Calculated properties

r2SCAN run on LuTi4C2O4 (No. 10) finished: shear modulus G = 128 GPa, modulus of elasticity = 312 GPa
r2SCAN run on Pt8Pb (No. 139) finished: shear modulus G = 42.5 GPa, modulus of elasticity = 120 GPa
r2SCAN+rVV10 run on Na6O(SO4)2 (No. 225) finished: shear modulus G = 25 GPa, modulus of elasticity = 64 GPa
r2SCAN run on CoNi3 (Cmmm) finished: shear modulus G = 100 GPa, modulus of elasticity = 261 GPa
r2SCAN+rVV10 run on Ca3BiI3 (No. 11) finished: shear modulus G = 13 GPa, modulus of elasticity = 33 GPa
r2SCAN+rVV10 run on Ba2CuSi (R3m) finished: shear modulus G = 6 GPa, modulus of elasticity = 16 GPa
r2SCAN+rVV10 run on Sn3O2I2 (No. 62) finished: shear modulus G = 12 GPa, modulus of elasticity = 30 GPa
r2SCAN+U+rVV10 run on Cu2Ge3O8 (C2/m) finished: shear modulus G = 51 GPa, modulus of elasticity = 127 GPa